At the r²SCAN+rVV10 level, ThNi2(10-11) [P6/mmm] on AlInN2(010) [Pmc21] [wurtzite (10-10)] shows a shortest interatomic distance across the interface of 1.99 Å and an interfacial dipole shift of -0.51 eV.